Calculated properties

formula & system & functional & remark & result \\
\hline
thermal ALD of TaSi2 on Si-terminated TaSi2(10-12) using TaF5 and then SiH3N(CH3)2 & doses: 10 Pa for 2 s then 100 Pa for 10 s, with 5 s purges & a mean-field microkinetic model on rev-vdW-DF2 (worse than guessing on published processes) & this model missed its lab check; some by-products' volatility is assumed; saturation is unsure, as dense layers rebuild the surface; no growth of TaSi2, with solid SiC favoured; that may be false, as this functional puts deposition too far uphill; not yet steady & net areal density of Si atoms added per cycle at 200 °C 0.00 atoms/nm²; net areal density of Ta atoms added per cycle at 200 °C 0.00 atoms/nm² \\
thermal ALD of TiSi2 on Si-terminated C54-TiSi2(111) from Ti(N(CH3)2)3Cp, then SiH3CH3 & doses: 10 Pa for 2 s then 100 Pa for 10 s, with 5 s purges & a mean-field microkinetic model on r²SCAN+rVV10//rev-vdW-DF2 (worse than guessing on published processes) & this model missed its lab check; the model has no sink for the precursor's carbon, so any that stays limits growth; saturation is unsure, as dense layers rebuild the surface; no growth of TiSi2, with solid SiC favoured; that may be false, as this functional puts deposition too far uphill; not yet steady & net areal density of Si atoms added per cycle at 200 °C 0.00 atoms/nm²; net areal density of Ti atoms added per cycle at 200 °C 0.00 atoms/nm² \\